Calculated properties

Ru₂FeSi in Fm3̄m
functional: BLYP
magnetic moment: 1.0 μ_B/atom

rock-salt SnAs in Fm-3m
functional: DFT-r2SCAN
K0: 73 GPa

TiWO₅ in Pmn2₁, at 15 GPa
functional: DFT-r2SCAN
calculated Eg^dir: 1.656 eV

MnFe₂Al in I4/mmm, +1.5% biaxial strain in the (100) plane, other dimensions held
functional: DFT (LDA)
maximum spin magnetic moment on a single atom: 2.098 Bohr magnetons

HfTi4N5 in Immm, at 8 GPa
functional: DFT-PBE
d_max from Hf to its first coordination shell: 2.188 Å
volume change: -2.771 %

Li₂NbAsO₆ in R3
functional: MACE-MPA-0 (machine-learned potential)
K0: 74 GPa

ordered W₀.₅Mo₀.₅O₃ in Pmm2, -1% biaxial strain in the (010) plane
functional: DFT-PBEsol
energy difference ΔE with respect to the unstrained lattice: 3.831 meV per atom
average in-plane stress (tensile positive): -4.125 GPa

ordered Zr₀.₅Ti₀.₅Si₂ in F222, -1.6% biaxial strain in the (010) plane
functional: PET-OMat-S (machine-learned potential)
energy difference ΔE with respect to the unstrained lattice: 8.920 meV per atom
average in-plane stress (tensile positive): -5.993 GPa

ordered BaZr₀.₅Ti₀.₅O₃ in P4/mmm, started as Pmm2
functional: DFT-PBE
ΔEf: -3.2 eV atom⁻¹

MgY₄ScFe₂ in R3̄m
functional: MS2
magnetic moment: 0.4 μ_B/atom

monoclinic gallium(III) selenide, -2.25% biaxial strain in the (001) plane
functional: DFT-PBEsol
energy difference ΔE with respect to the unstrained lattice: 7.371 meV per atom
average in-plane stress (tensile positive): -2.103 GPa

Y2Ti2O5S2 in I4/mmm, at 8 GPa
functional: HSEsol
calculated band gap: 1.8 eV
experimental value: Y2Ti2O5S2 (I4/mmm) at ambient pressure: band gap 1.9 eV

Ti₂Zr₂MoC₅ in R3m, +1.5% biaxial strain in the (0001) plane
functional: RPBE
electronic density of states near the Fermi level (within about 0.2 eV): 0.275 states/eV per atom

TaS2, sheet, +1% biaxial strain in its plane
functional: DFT-PBE
electronic density of states near the Fermi level (within about 0.2 eV): 0.776 states/eV per atom
energy difference ΔE with respect to the unstrained lattice: 2.934 meV per atom
average in-plane stress σ2D (+ tensile, − compressive): 1.523 N/m

MoReS₃Se, free-standing 2D crystal, +1% biaxial strain in its plane
functional: MACE-MPA-0 (machine-learned potential)
energy difference ΔE with respect to the unstrained lattice: 3.640 meV per atom
average in-plane stress σ2D (+ tensile, − compressive): 1.879 N/m

gallium nitride (GaN) in P6̄m2
functional: DFT (LDA)
remark: doubtful: it relaxed to a cell whose proportions differ from the given one's by over 8%
K0: 118 GPa
experimental value: GaN (P63mc): bulk modulus 204 GPa (300 K)